Simulation summary

Crystal & Symmetry & Case & Method & Remark & Result \\
\hline
CdIn5Pd2 & Amm2, #38 & pressurized to 1 GPa & MGGAC & - & electronic density of states near the Fermi level (within about 0.2 eV) 0.307 states/eV per atom \\
Al5CuFeLa & Imm2, #44 & [001], [010] shear strain component = +6.75% & SCAN & - & electronic density of states near the Fermi level (within about 0.2 eV) 0.482 states/eV per atom \\
Li3Pd7 & C2/m, #12 & - & DFT-LDA & - & electronic density of states near the Fermi level (within about 0.2 eV) 0.783 states/eV per atom \\
Ag2Al & Pmmn, #59 & - & HSEsol & - & electronic density of states near the Fermi level (within about 0.2 eV) 0.289 states/eV per atom \\
CoFePd6 & P4/mmm, #123 & - & MS-PBEl & - & electronic density of states near the Fermi level (within about 0.2 eV) 0.760 states/eV per atom; spin polarisation near the Fermi level -32.96 %; maximum atom-resolved spin moment 3.410 Bohr magnetons \\
MoN2Zr & P4/mmm, #123 & - & DFT-LDA & - & electronic density of states near the Fermi level (within about 0.2 eV) 0.639 states/eV per atom \\
L12 Co3Pt & - & (110) in-plane biaxial strain of -2.4% & DFT (PBEsol) & - & electronic density of states near the Fermi level (within about 0.2 eV) 1.197 states/eV per atom; average vF 3.131 10⁵ m/s; spin polarisation near the Fermi level -59.26 %; maximum atom-resolved spin moment 1.688 Bohr magnetons; local orbital moment on the most magnetic species 0.067 Bohr magnetons; strain energy Es 21.68 meV/atom \\
LuNi5 & P6/mmm, #191 & +1% uniaxial strain parallel to [0001] & HSE06 hybrid DFT & doubtful: the run may have ended in a false, metastable or unconverged electronic or spin state & electronic density of states near the Fermi level (within about 0.2 eV) 0.351 states/eV per atom; spin polarisation near the Fermi level -34.49 %; maximum atom-resolved spin moment 0.841 Bohr magnetons \\
Ca2O6PtRu & C2/m, #12 & - & DFT-LDA & - & electronic density of states near the Fermi level (within about 0.2 eV) 0.450 states/eV per atom; spin polarisation near the Fermi level 4.79 %; maximum atom-resolved spin moment 0.835 Bohr magnetons \\
C3Hf2OZr2 & R-3m, #166 & pressurized to 10 GPa & HISS+SOC & - & electronic density of states near the Fermi level (within about 0.2 eV) 0.215 states/eV per atom \\
Ta5Ru & Cmmm & +4.5% shear strain between [010] and [100] & HISS+SOC & - & electronic density of states near the Fermi level (within about 0.2 eV) 0.587 states/eV per atom; strain energy Es 7.524 meV/atom; shearing stress 3.305 GPa \\
ordered NiGe0.5Si0.5 & P4/nmm, #129 & +3% (001) biaxial strain, out-of-plane dimension fixed & r2SCAN meta-GGA & doubtful & electronic density of states near the Fermi level (within about 0.2 eV) 0.314 states/eV per atom; strain energy Es 21.17 meV/atom \\
BaBiO3 & Pm-3m, #221 & pressurized to 2 GPa & r2SCAN meta-GGA & - & electronic density of states near the Fermi level (within about 0.2 eV) 0.150 states/eV per atom; polycrystalline shear modulus in the Voigt-Reuss-Hill approximation 66.89 GPa; Young's modulus E in the Hill approximation 171.5 GPa; c11 251.8 GPa; c12 70.91 GPa; c44 54.57 GPa \\
Y2NiGa & P4/mmm & on the lattice of Sc2NiGa & r2SCAN meta-GGA & - & electronic density of states near the Fermi level (within about 0.2 eV) 0.499 states/eV per atom; average vF 4.547 10⁵ m/s \\
CuNi3O & Pm-3m, #221 & - & BEEF-vdW & - & electronic density of states near the Fermi level (within about 0.2 eV) 0.965 states/eV per atom; polycrystalline shear modulus in the Voigt-Reuss-Hill approximation 41.12 GPa; Young's modulus E in the Hill approximation 113.3 GPa; c11 258.5 GPa; c12 102.3 GPa; c44 25.95 GPa \\
AgCuPS4 & I-4, #82 & (001) in-plane biaxial strain of +1.5% & r2SCAN meta-GGA & doubtful: the average over energy may be far from the value at the Fermi level itself, and can even change the other way & electronic density of states near the Fermi level (within about 0.2 eV) 0.611 states/eV per atom \\
In5GeS4 & I4/m & on the lattice of Sc5GeS4 & r2SCAN meta-GGA & - & electronic density of states near the Fermi level (within about 0.2 eV) 0.223 states/eV per atom \\
N3W2Zr2 & C2/m, #12 & under uniaxial strain of +1.6% in the [100] direction, other dimensions fixed & r²SCAN+SOC & - & electronic density of states near the Fermi level (within about 0.2 eV) 0.246 states/eV per atom \\
L12 Al3U & - & +0.75% uniaxial strain parallel to [001] & TM & not the ground state & electronic density of states near the Fermi level (within about 0.2 eV) 0.998 states/eV per atom; spin polarisation near the Fermi level 54.05 %; maximum atom-resolved spin moment 2.071 Bohr magnetons; strain energy Es 0.371 meV/atom; σ (uniaxial, tension positive) 0.930 GPa \\
HgPbSe2 & C2/m, #12 & - & AM05 & - & electronic density of states near the Fermi level (within about 0.2 eV) 0.167 states/eV per atom \\
A15 IrV3 & Pm-3n, #223 & [110], [001] shear strain component = +3% & DFT (PBEsol) & doubtful & electronic density of states near the Fermi level (within about 0.2 eV) 0.725 states/eV per atom \\
MoPtSe6Sn & P3m1, #156 & - & r²SCAN+rVV10 & - & electronic density of states near the Fermi level (within about 0.2 eV) 0.177 states/eV per atom \\
eta-AuSn4 & Ccce, #68 & (001) in-plane biaxial strain of +2% & DFT (PBEsol) & - & electronic density of states near the Fermi level (within about 0.2 eV) 0.471 states/eV per atom; strain energy Es 5.308 meV/atom; mean in-plane stress σ∥ (positive = tensile) 1.621 GPa \\
TaGeW2Si2 & Amm2 & at 20 GPa & TM & - & electronic density of states near the Fermi level (within about 0.2 eV) 0.535 states/eV per atom \\
L1₁-ordered CuPt & - & - & DFT (PBEsol) & - & electronic density of states near the Fermi level (within about 0.2 eV) 0.429 states/eV per atom; average vF 7.370 10⁵ m/s \\
Cu6InPt & P-6m2, #187 & pressurized to 2.5 GPa & BEEF-vdW & - & electronic density of states near the Fermi level (within about 0.2 eV) 0.342 states/eV per atom \\
ordered MnP0.25As0.75 & Pm, #6 & - & r2SCAN meta-GGA & - & electronic density of states near the Fermi level (within about 0.2 eV) 0.494 states/eV per atom; spin polarisation near the Fermi level -9.58 %; maximum atom-resolved spin moment 2.297 Bohr magnetons \\
UCo4Al & F-43m & - & rMS-RPBEl & - & electronic density of states near the Fermi level (within about 0.2 eV) 1.186 states/eV per atom \\
InGa3BAs5 & R3m & at 6 GPa & r2SCAN meta-GGA & - & electronic density of states near the Fermi level (within about 0.2 eV) 0.025 states/eV per atom \\
NbMoCr3C2 & Cm & +1% uniaxial strain along [001] & r2SCAN meta-GGA & doubtful: the average over energy may be far from the value at the Fermi level itself, and can even change the other way & electronic density of states near the Fermi level (within about 0.2 eV) 0.593 states/eV per atom \\
AgCo6Cu & Pmm2, #25 & - & r²SCAN+rVV10 & - & electronic density of states near the Fermi level (within about 0.2 eV) 0.666 states/eV per atom; spin polarisation near the Fermi level -57.63 %; maximum atom-resolved spin moment 2.043 Bohr magnetons \\
CoFeNiPd & P2/m, #10 & - & DFT (PBEsol) & - & electronic density of states near the Fermi level (within about 0.2 eV) 0.845 states/eV per atom; average vF 3.112 10⁵ m/s; spin polarisation near the Fermi level -66.78 %; polycrystalline shear modulus in the Voigt-Reuss-Hill approximation 103.0 GPa; Young's modulus E in the Hill approximation 266.0 GPa; maximum atom-resolved spin moment 2.830 Bohr magnetons \\